Simulation summary

Zn2CuMg (#123)
functional: SCAN
density of states within about 0.2 eV of the Fermi energy: 0.216 states/eV per atom
mean Fermi velocity ⟨vF⟩: 12.16 10⁵ m/s